Relaxed structures from a DFT study of O on N's site next to Zr on Al's site in AlN (P63mc)

They can include metastable forms, forms that only their symmetry keeps from distorting, and reference structures, such as a clean host or a free molecule. Many lattices were held, and may come from another functional. Learned potentials proposed many of the starting structures, and made any amorphous part.

A supercell with the defect (35 Al, 35 N, 1 O and 1 Zr atoms, charge -2), relaxed in r2SCAN:
72
Lattice="-7.7678 -2.6908 -4.9789 7.7678 2.6908 -4.9789 4.6607 -8.0725 4.9789" pbc="T T T"
N -1.555 -0.918 -8.059
N 1.528 -0.933 -8.145
Al 0.009 -1.795 -7.478
Al 3.074 -1.724 -7.395
N 4.672 -4.482 -5.584
N -1.548 -4.426 -5.559
N -3.074 -1.779 -5.556
N 0.027 -1.784 -5.582
N 4.813 0.787 -5.618
N 1.581 -4.459 -5.537
N 3.149 -1.851 -5.503
Al 4.646 -6.295 -5.077
Al 1.562 -6.245 -4.955
Al -3.108 -3.571 -4.974
Al 0.023 -3.565 -4.97
Al 4.693 -0.957 -4.966
Al -1.508 -0.868 -4.995
Al 1.586 -0.8 -4.992
Al 6.239 1.787 -4.977
Al 3.148 -3.616 -4.914
N 4.586 -6.353 -3.247
N -1.549 -6.271 -3.052
N 1.549 -6.27 -3.059
N -3.1 -3.612 -3.083
N 0.007 -3.601 -3.07
N 6.194 -3.594 -3.074
N -1.527 -0.894 -3.102
N 4.67 -0.906 -3.067
N 7.756 -0.908 -3.064
N -4.711 -6.212 -3.016
N 3.165 -3.648 -3.021
N 1.572 -0.981 -3.039
Al 0.006 -7.172 -2.474
Al 3.114 -7.183 -2.525
Al 6.221 -7.211 -2.536
Al -3.144 -7.128 -2.491
Al -1.545 -4.491 -2.471
Al 1.583 -4.479 -2.466
Al 7.749 -4.459 -2.496
Al -3.077 -1.825 -2.527
Al 0.012 -1.808 -2.489
Al 3.128 -1.842 -2.478
Al 6.209 -1.811 -2.472
Al 9.319 -1.782 -2.454
Al 4.672 0.887 -2.469
Al 4.756 -4.645 -2.342
O 5.905 -5.923 -1.338
N -1.55 -9.854 -0.659
N 0.019 -7.163 -0.575
N 3.151 -7.14 -0.609
N -1.526 -4.522 -0.577
N 1.538 -4.46 -0.568
N 10.829 -4.512 -0.62
N 7.766 -4.281 -0.61
N 0.004 -1.804 -0.597
N 3.107 -1.74 -0.591
N 4.546 -4.311 -0.426
Zr 7.602 -6.4 -0.199
Al 1.547 -0.865 -0.064
Al 0.004 -8.97 -0.038
Al -1.556 -6.306 0.019
Al 1.577 -6.259 -0.002
Al 4.712 -6.207 0.045
Al -0.01 -3.588 0.016
Al 6.174 -3.515 0.028
Al 3.032 -3.489 0.077
N 0.062 -8.956 1.869
N 1.546 -6.256 1.888
N 7.807 -6.267 1.99
N 4.585 -6.225 1.965
Al 6.198 -7.188 2.328
Al 3.073 -7.175 2.481

A supercell with the defect (35 Al, 35 N, 1 O and 1 Zr atoms, charge -2), relaxed in HSE06:
72
Lattice="-7.7678 -2.6908 -4.9789 7.7678 2.6908 -4.9789 4.6607 -8.0725 4.9789" pbc="T T T"
N -1.555 -0.918 -8.058
N 1.53 -0.931 -8.142
Al 0.01 -1.795 -7.477
Al 3.075 -1.726 -7.395
N 4.672 -4.483 -5.584
N -1.548 -4.427 -5.558
N -3.075 -1.778 -5.556
N 0.027 -1.785 -5.581
N 4.807 0.79 -5.614
N 1.581 -4.46 -5.537
N 3.147 -1.853 -5.504
Al 4.646 -6.294 -5.076
Al 1.562 -6.245 -4.955
Al -3.108 -3.571 -4.974
Al 0.022 -3.566 -4.97
Al 4.69 -0.956 -4.967
Al -1.508 -0.868 -4.995
Al 1.585 -0.798 -4.994
Al 6.238 1.786 -4.976
Al 3.147 -3.616 -4.914
N 4.585 -6.351 -3.245
N -1.549 -6.271 -3.052
N 1.549 -6.27 -3.058
N -3.1 -3.612 -3.082
N 0.007 -3.6 -3.07
N 6.193 -3.593 -3.074
N -1.528 -0.896 -3.101
N 4.67 -0.906 -3.067
N 7.756 -0.908 -3.064
N -4.711 -6.214 -3.017
N 3.164 -3.647 -3.022
N 1.572 -0.977 -3.038
Al 0.005 -7.173 -2.475
Al 3.114 -7.183 -2.524
Al 6.219 -7.207 -2.539
Al -3.143 -7.129 -2.492
Al -1.545 -4.491 -2.471
Al 1.582 -4.479 -2.466
Al 7.748 -4.46 -2.494
Al -3.077 -1.826 -2.526
Al 0.012 -1.807 -2.489
Al 3.127 -1.841 -2.479
Al 6.209 -1.811 -2.472
Al 9.319 -1.783 -2.454
Al 4.67 0.888 -2.471
Al 4.755 -4.643 -2.344
O 5.912 -5.918 -1.339
N -1.549 -9.854 -0.655
N 0.02 -7.164 -0.575
N 3.152 -7.141 -0.608
N -1.527 -4.522 -0.577
N 1.537 -4.46 -0.567
N 10.829 -4.512 -0.619
N 7.768 -4.285 -0.607
N 0.003 -1.804 -0.596
N 3.106 -1.741 -0.591
N 4.545 -4.313 -0.429
Zr 7.6 -6.397 -0.203
Al 1.547 -0.866 -0.063
Al 0.006 -8.969 -0.037
Al -1.556 -6.306 0.018
Al 1.577 -6.259 -0.002
Al 4.713 -6.207 0.044
Al -0.011 -3.588 0.016
Al 6.175 -3.518 0.026
Al 3.032 -3.49 0.075
N 0.062 -8.956 1.871
N 1.546 -6.258 1.889
N 7.805 -6.267 1.983
N 4.587 -6.227 1.965
Al 6.2 -7.186 2.336
Al 3.074 -7.176 2.482

A supercell with the defect (35 Al, 35 N, 1 O and 1 Zr atoms, charge -2), relaxed in PBEsol:
72
Lattice="-7.7678 -2.6908 -4.9789 7.7678 2.6908 -4.9789 4.6607 -8.0725 4.9789" pbc="T T T"
N 1.528 -0.936 -8.151
N -1.555 -0.918 -8.057
Al 0.01 -1.795 -7.477
Al 3.071 -1.718 -7.391
N 4.671 -4.48 -5.585
N -1.545 -4.431 -5.558
N -3.075 -1.779 -5.558
N 0.028 -1.784 -5.58
N 4.806 0.792 -5.616
N 1.581 -4.46 -5.535
N 3.139 -1.843 -5.497
Al 4.648 -6.292 -5.079
Al 1.569 -6.244 -4.95
Al -3.107 -3.573 -4.976
Al 0.023 -3.566 -4.969
Al 4.689 -0.956 -4.964
Al -1.508 -0.868 -4.997
Al 1.578 -0.781 -4.997
Al 6.239 1.79 -4.974
Al 3.146 -3.613 -4.914
N 4.591 -6.352 -3.242
N -1.55 -6.273 -3.051
N 1.552 -6.27 -3.054
N -3.1 -3.615 -3.083
N 0.007 -3.602 -3.069
N 6.19 -3.594 -3.073
N -1.53 -0.896 -3.103
N 4.67 -0.906 -3.066
N 7.755 -0.909 -3.062
N -4.714 -6.209 -3.011
N 3.168 -3.65 -3.02
N 1.571 -0.976 -3.041
Al 0.006 -7.173 -2.479
Al 3.116 -7.184 -2.52
Al 6.222 -7.216 -2.537
Al -3.147 -7.127 -2.494
Al -1.545 -4.492 -2.472
Al 1.583 -4.478 -2.464
Al 7.742 -4.468 -2.491
Al -3.08 -1.827 -2.531
Al 0.009 -1.808 -2.491
Al 3.127 -1.843 -2.482
Al 6.209 -1.813 -2.471
Al 9.317 -1.785 -2.452
Al 4.67 0.887 -2.473
Al 4.751 -4.641 -2.343
O 5.931 -5.902 -1.342
N -1.547 -9.851 -0.662
N 0.02 -7.165 -0.578
N 3.155 -7.139 -0.607
N -1.529 -4.521 -0.577
N 1.535 -4.46 -0.565
N 10.831 -4.511 -0.619
N 7.771 -4.291 -0.597
N 0 -1.804 -0.598
N 3.108 -1.74 -0.595
N 4.538 -4.319 -0.424
Zr 7.617 -6.394 -0.203
Al 1.546 -0.865 -0.071
Al 0.006 -8.97 -0.037
Al -1.556 -6.307 0.018
Al 1.577 -6.26 -0.002
Al 4.721 -6.213 0.045
Al -0.013 -3.586 0.018
Al 6.172 -3.525 0.027
Al 3.025 -3.486 0.08
N 0.06 -8.96 1.867
N 1.541 -6.26 1.891
N 7.804 -6.269 1.97
N 4.588 -6.228 1.967
Al 6.199 -7.187 2.337
Al 3.071 -7.177 2.48

A supercell with the defect (35 Al, 35 N, 1 O and 1 Zr atoms, charge -2), relaxed in RPBE:
72
Lattice="-7.7678 -2.6908 -4.9789 7.7678 2.6908 -4.9789 4.6607 -8.0725 4.9789" pbc="T T T"
N 1.527 -0.937 -8.153
N -1.555 -0.918 -8.057
Al 0.01 -1.795 -7.477
Al 3.07 -1.715 -7.388
N 4.671 -4.479 -5.585
N -1.545 -4.43 -5.558
N -3.072 -1.779 -5.557
N 0.029 -1.782 -5.581
N 4.814 0.79 -5.617
N 1.582 -4.459 -5.535
N 3.139 -1.843 -5.496
Al 4.648 -6.292 -5.082
Al -3.107 -3.574 -4.975
Al 0.024 -3.565 -4.97
Al 4.691 -0.957 -4.966
Al -1.507 -0.867 -4.996
Al 1.576 -0.775 -5.002
Al 6.242 1.79 -4.974
Al 1.571 -6.243 -4.949
Al 3.146 -3.613 -4.914
N 4.591 -6.353 -3.245
N -1.549 -6.274 -3.053
N 1.552 -6.27 -3.053
N -3.1 -3.616 -3.083
N 0.007 -3.602 -3.07
N 6.188 -3.593 -3.073
N -1.529 -0.896 -3.103
N 4.67 -0.906 -3.067
N 7.754 -0.908 -3.062
N -4.715 -6.206 -3.009
N 3.167 -3.65 -3.02
N 1.571 -0.977 -3.044
Al 0.006 -7.171 -2.476
Al 3.117 -7.184 -2.521
Al 6.225 -7.221 -2.534
Al -3.147 -7.124 -2.495
Al -1.545 -4.492 -2.473
Al 1.582 -4.477 -2.464
Al 7.742 -4.468 -2.492
Al -3.08 -1.827 -2.531
Al 0.009 -1.807 -2.493
Al 3.127 -1.842 -2.485
Al 6.209 -1.813 -2.472
Al 9.317 -1.785 -2.452
Al 4.673 0.885 -2.47
Al 4.746 -4.64 -2.344
O 5.929 -5.904 -1.34
N -1.548 -9.852 -0.665
N 0.021 -7.164 -0.576
N 3.155 -7.14 -0.606
N -1.527 -4.523 -0.578
N 1.535 -4.46 -0.565
N 10.831 -4.511 -0.619
N 7.775 -4.288 -0.598
N 0.002 -1.804 -0.599
N 3.108 -1.739 -0.596
N 4.536 -4.318 -0.422
Zr 7.615 -6.4 -0.193
Al 1.547 -0.864 -0.073
Al 0.005 -8.971 -0.042
Al -1.555 -6.307 0.019
Al 1.578 -6.259 -0.002
Al 4.72 -6.219 0.05
Al -0.013 -3.586 0.017
Al 6.172 -3.525 0.025
Al 3.023 -3.485 0.081
N 0.062 -8.96 1.862
N 1.541 -6.259 1.89
N 7.806 -6.268 1.983
N 4.584 -6.227 1.97
Al 6.196 -7.188 2.333
Al 3.069 -7.178 2.48
